Within harmonic transition-state theory on RPBE//rev-vdW-DF2, the elementary step CH₃CHC(C)O* + O* → CH₂CHC(C)O* + OH* on Mo(321) is found to have a lg(kf/s⁻¹) at 200 °C, site-normalised, unit coverages of 0.9, a lg(kf/s⁻¹) at 300 °C, site-normalised, unit coverages of 3.1, a lg(kf/s⁻¹) at 400 °C, site-normalised, unit coverages of 4.6 and a log10(k_rev/s⁻¹) at 300 °C, per site at unit coverages of 1.9.
Within harmonic transition-state theory on RPBE//rev-vdW-DF2, CH₃CH(CH₃)CH₃* → CH₃C(CH₃)CH₃* + H* on Ru(0001) (remark: the reactant is unbound in this method, so this means little) is found to have a base-10 logarithm of the forward reaction rate constant in s⁻¹ at 200 °C of 0.5, a base-10 logarithm of the forward reaction rate constant in s⁻¹ at 300 °C of 2.6 and a base-10 logarithm of the forward reaction rate constant in s⁻¹ at 400 °C of 4.1.
Within harmonic transition-state theory on r²SCAN+rVV10//rev-vdW-DF2, CCHCHCHC* dissociation into CHCHC* and CHC* on Rh(211) (remark: the same calculation in rev-vdW-DF2 missed its lab check on barriers; the slab's lower magnetic state isn't used) is found to have a base-10 logarithm of the forward reaction rate constant in s⁻¹ at 200 °C of 1.6, a base-10 logarithm of the forward reaction rate constant in s⁻¹ at 300 °C of 3.7, a base-10 logarithm of the forward reaction rate constant in s⁻¹ at 400 °C of 5.1 and a log10(k_rev/s⁻¹) at 300 °C, per site at unit coverages of 0.5.